DFT results

transition-state theory on r²SCAN+rVV10 run on amorphous Si3N4 with 4.3 NH2 and 4.3 NH per nm², SiH4 adsorbed, 1.16 nm² cell (remark: not checked against measurements; one patch of a glass that a learned potential made; the slab has a lower form) finished: Arrhenius activation energy E_a,des for desorption of the intact molecule, T = 250 °C = 0.26 eV, log10 of the prefactor of molecular desorption in s⁻¹ at 250 °C = 14.7, decadic logarithm of the molecular desorption rate constant in s⁻¹ at 150 °C = 11.6, decadic logarithm of the molecular desorption rate constant in s⁻¹ at 250 °C = 12.2, decadic logarithm of the molecular desorption rate constant in s⁻¹ at 350 °C = 12.6, decadic logarithm of the molecular desorption rate constant in s⁻¹ at 450 °C = 12.8
transition-state theory on rev-vdW-DF2//r²SCAN+rVV10 run on clean Mo(110), MoCl5 adsorbed on a full inhibitor layer of trichloro(propyl)silane (bound by Si(nPr)Cl3 → SiC3H7* + 3 Cl*; 2.0 per nm²), 1.54 nm² surface unit cell (remark: not checked against measurements; the inhibitors move aside, over an unknown barrier; with estimated vibrations) finished: Arrhenius activation energy E_a,des for desorption of the intact molecule, T = 400 °C = 1.59 eV, decadic logarithm of the molecular desorption rate constant in s⁻¹ at 250 °C = 2.7, decadic logarithm of the molecular desorption rate constant in s⁻¹ at 400 °C = 6.2, decadic logarithm of the molecular desorption rate constant in s⁻¹ at 550 °C = 8.3
transition-state theory on r²SCAN+rVV10 run on α-cristobalite SiO2(101) with 4.9 single silanols per nm², MoCl5 adsorbed, 1.63 nm² cell (remark: not checked against measurements; includes a surface proton's move) finished: Arrhenius activation energy E_a,des for desorption of the intact molecule, T = 250 °C = 1.03 eV, log10 of the prefactor of molecular desorption in s⁻¹ at 250 °C = 18.7, decadic logarithm of the molecular desorption rate constant in s⁻¹ at 150 °C = 6.5, decadic logarithm of the molecular desorption rate constant in s⁻¹ at 250 °C = 8.8, decadic logarithm of the molecular desorption rate constant in s⁻¹ at 350 °C = 10.4, decadic logarithm of the molecular desorption rate constant in s⁻¹ at 450 °C = 11.5
transition-state theory on rev-vdW-DF2//r²SCAN+rVV10 run on clean W(110), dicarbonyl(methylcyclopentadienyl)(nitrosyl)molybdenum adsorbed, 1.13 nm² surface unit cell (remark: this method missed its lab check on desorption; the adsorbed molecule has a nearly broken bond) finished: Arrhenius activation energy E_a,des for desorption of the intact molecule, T = 250 °C = 6.25 eV, decadic logarithm of the molecular desorption rate constant in s⁻¹ at 150 °C = -52.8, decadic logarithm of the molecular desorption rate constant in s⁻¹ at 250 °C = -38.5, decadic logarithm of the molecular desorption rate constant in s⁻¹ at 350 °C = -28.9, decadic logarithm of the molecular desorption rate constant in s⁻¹ at 450 °C = -21.9
transition-state theory on rev-vdW-DF2//r²SCAN+rVV10 run on clean Ru(0001), methoxo(methyl)bis(methylcyclopentadienyl)hafnium adsorbed on a full inhibitor layer of aniline (bound by aniline → C6H6N* + ½ H2; 1.9 per nm²), 1.57 nm² surface unit cell (remark: not checked against measurements; with estimated vibrations) finished: Arrhenius activation energy E_a,des for desorption of the intact molecule, T = 250 °C = 0.79 eV, decadic logarithm of the molecular desorption rate constant in s⁻¹ at 150 °C = 9.3, decadic logarithm of the molecular desorption rate constant in s⁻¹ at 250 °C = 11.1, decadic logarithm of the molecular desorption rate constant in s⁻¹ at 350 °C = 12.3
transition-state theory on rev-vdW-DF2//r²SCAN+rVV10 run on a-Al2O3 slab with 7.2 surface OH per nm², MoO2Br2 adsorbed on a full inhibitor layer of bis(dimethylamino)dimethylsilane (bound by SiMe2(NMe2)2 + H* → SiC4H12N* + C2H7N; 1.8 per nm²), 1.11 nm² surface unit cell (remark: not checked against measurements; one patch of a glass that a learned potential made; the slab has a lower form; with estimated vibrations) finished: Arrhenius activation energy E_a,des for desorption of the intact molecule, T = 400 °C = 0.96 eV, decadic logarithm of the molecular desorption rate constant in s⁻¹ at 250 °C = 8.3, decadic logarithm of the molecular desorption rate constant in s⁻¹ at 400 °C = 10.4, decadic logarithm of the molecular desorption rate constant in s⁻¹ at 550 °C = 11.7